Computed values

Within PET-OMat-S (machine-learned potential), a neutral Kr interstitial in MgY2Pd3Al4 [P-4m2] (30-atom cell, from the pure elements) is found to have a defect formation energy of 3.38 eV.
A neutral Pd monovacancy in YAgPd6O8 [Pm-3, cubic] (32-site supercell, all Δμ = 0 relative to the elemental phases) was studied in DFT (r2SCAN), where its defect formation energy equals 1.52 eV.
Within hybrid DFT (HSE06), a (010)-oriented surface of ordered PbS0.25Se0.25Te0.5 [Cm, monoclinic] (thickness t = 8.8 Å) is found to have a calculated band gap of 1.39 eV.
Within r2SCAN+SOC, substitutional As on the Sb site in Ca6NiSb2 [P-62m, hexagonal] (substitution level 1/12) is found to have a density of states within about 0.4 eV of the Fermi level of 0.550 states/eV per atom.
Within DFT (LDA), Li3ScB2O6 [P21/c, monoclinic] is found to have a calculated widest gap near the Fermi level of 4.532 eV and a calculated gap between filled and empty levels of 4.532 eV.
Within hybrid DFT (HSE06), Sc2HfPd3Ge3 [Amm2] is found to have a density of states within about 0.4 eV of the Fermi level of 0.408 states/eV per atom.
Substitutional Al on the Sn site in La3Ag4Sn2Ge2 [C2/m, monoclinic] (substitution level 1/6) was studied in rev-vdW-DF2 (remark: doubtful: it includes the strain energy of another functional's geometry), where its substitution energy equals 0.28 eV.
A (001)-oriented surface of MgGa12 [Im-3, cubic] (thickness t = 11.6 Å) was studied in DFT-PBEsol, where its mean distance to the nearest neighbour equals 2.718 Å, its distance between the film's outermost nuclei equals 10.32 Å and its shortest distance between two atoms equals 2.576 Å.
Within DFT (LDA), neutral K on the Na site in KNaS [P4/nmm, tetragonal] (24-site supercell, all Δμ = 0 relative to the elemental phases) (remark: doubtful: it includes the strain energy of another functional's geometry) is found to have a defect formation energy of 0.27 eV.
Within RPA@r2SCAN, W2Ru2CoPdSi6 [Fmm2, orthorhombic] is found to have an energy of formation of -0.10 eV/atom.
Substitutional B on the Ga site in ordered In0.75Ga0.25N [P-4m2, tetragonal] (substitution level 1/8) was studied in DFT (r2SCAN), where its lattice constant a equals 3.409 Å, its lattice constant c equals 9.780 Å, its mean distance from the doped site to its 4 nearest neighbours equals 1.682 Å and its change in volume per atom equals -1.691 %.
Within LAK, substitutional Bi on the Te site in ZnInAsTe [R3m, rhombohedral] (substitution level 1/7) (remark: doubtful) is found to have a net spin moment of the cell of 0.250 μB and a largest spin moment on one atom of 0.094 μB.
A (010)-oriented surface of Y2NiGe6 [Amm2, orthorhombic] (thickness t = 5.9 Å) was studied in DFT (r2SCAN), where its surface energy equals 1.16 J/m2.
SrSn2Te3 [Immm] was studied in MACE-MPA-0 (machine-learned potential), where its energy of formation equals -0.76 eV/atom.
Within rVV10, substitutional Zr on the Ti site (site 1 of 2) in ordered Hf0.2Ti0.8Se1.6Te0.4 [P-3m1, trigonal] (substitution level 1/12) is found to have a substitution energy of -0.64 eV.
A (110)-oriented surface of Rb2PdF3Br [Amm2, orthorhombic] (thickness t = 3.6 Å) was studied in DFT-PBEsol (remark: doubtful: the cells may differ in a second way, such as a distortion that only some of them made, so their differences needn't come from the stated change), where its surface energy equals 0.14 J/m2.